Simulation summary

AgCd [Pm-3m], (110) surface, 9.4 Å film / PBEsol / work function Φ 4.4 eV
OsPt4 [R-3m], neutral vacant osmium site, 35 atoms/cell / r2SCAN+SOC / electronic density of states near the Fermi level (within about 0.4 eV) 1.065 states/eV per atom
hcp germanium [P6_3/mmc], (0001) slab, 10.0-Å-thick slab / LDA / surface energy γ 0.6 J m⁻² [observed: Ge (Fd-3m): surface energy 1.06 J/m² ({111} implied)]
In4Ga2Se5S [Cm], two-dimensional (2D) nanosheet, 1 monolayer / r2SCAN+D4 (remark: doubtful) / E_vac − E_VBM 6.2 eV
anti-rutile dititanium nitride, (1 0 0) slab, 5.0-Å-thick slab / PBE / average distance from each atom to its closest neighbor 2.022 Å / film thickness (nucleus to nucleus) 3.743 Å / minimum nearest-neighbour distance 1.978 Å
D022 TaGa3, (1 0 0) slab, 5.8-Å-thick slab / PBE / electronic density of states near the Fermi level (within about 0.2 eV) 0.670 states/eV per atom
C [Fd-3m], (111) surface, 16.5 Å film, hydrogen-capped / HSE06@PBE / electron affinity (EA) 0.7 eV
Li4SrP2 [R-3m], (10-10) slab, 6.1-Å-thick slab / PBEsol / surface energy γ 1.0 J m⁻²
Fe2Co3PtNi2 [Fmm2] / PBE / electronic density of states near the Fermi level (within about 0.4 eV) 1.014 states/eV per atom / spin polarization ratio near the Fermi energy -46.26 % / largest atomic spin magnetic moment 2.648 Bohr magnetons
Pb5S4Se [I4/mmm], (110) surface, 5.9 Å film / LDA / E_vac − E_VBM 4.5 eV
HfSiC2 [P3m1] / PBE0@PBE / theoretical widest DOS gap near the Fermi level E_F 2.461 eV / theoretical HOMO-LUMO energy gap ΔE_HL 2.461 eV
CoNi2Si6 [Immm], (1 0 0) slab, 3.8-Å-thick slab / PW91 / work function Φ 4.5 eV
CsRb3F4 [Pm-3m] / PBEsol (remark: doubtful) / hole eff. mass (directional harmonic avg.) 1.579 m₀
ZrTiO4 (zirconium titanate) [I-4m2], neutral titanium-on-zirconium antisite, 30-atom cell, μ_i = μ_i(pure element) / PBE (remark: doubtful) / E_f 1.1 eV
W2SeTe3 [Pm], two-dimensional (2D) nanosheet, 1 monolayer / optB88-vdW (remark: doubtful) / E_vac − E_VBM 4.6 eV
Sb2Se2Te [R3m], sheet, 3 layers / PBE+D3 / cleaving energy 0.4 J m⁻²
La2NiS4 [I4/mmm], (1 0 0) slab, 9.4-Å-thick slab / PBE / electronic density of states near the Fermi level (within about 0.2 eV) 0.473 states/eV per atom / largest atomic spin magnetic moment 0.981 Bohr magnetons
body-centered tetragonal indium / PBEsol / electronic density of states near the Fermi level (within about 0.2 eV) 0.466 states/eV per atom / Fermi velocity averaged over the Fermi surface 15.04 10⁵ m/s
rock salt lithium iodide, (1 1 0) slab, 17.0-Å-thick slab / HSE06@PBE / E_vac − E_VBM 6.5 eV [observed: LiI (Fm-3m): ionisation energy 7.3 eV (photoemission threshold)]
GeSi5 [Imm2], (1 0 0) slab, slab thickness 7.8 Å, H-passivated / LDA (remark: doubtful: it includes the strain energy of another functional's geometry) / surface formation energy with respect to the bulk and H2 molecules 0.063 J m⁻²
Ge3N4 (germanium(IV) nitride) [I-43d], neutral vacant germanium site, 28 atoms/cell / PBE / theoretical widest DOS gap near the Fermi level E_F 0.734 eV / theoretical HOMO-LUMO energy gap ΔE_HL 0.117 eV
Hf2NbTi3C6 [C2/m], neutral vacant carbon site (next to 2 Hf, 1 Nb and 3 Ti), 24-atom cell, μ_i = μ_i(pure element) / PBE / E_f 1.1 eV
PtSSe [P2_1/m] / PBE+D3(BJ) / volume per atom 19 A^3/atom
Pd2Si (palladium silicide) [P31m], aluminum substitutional on silicon (site 2 of 2), substituted fraction x = 1/9 / r2SCAN / unit-cell edge length a 6.485 Å / unit cell dimension c 3.517 Å / ⟨d⟩ from the doped site to its 9 NNs 2.520 Å / relative change in volume per atom 0.567 %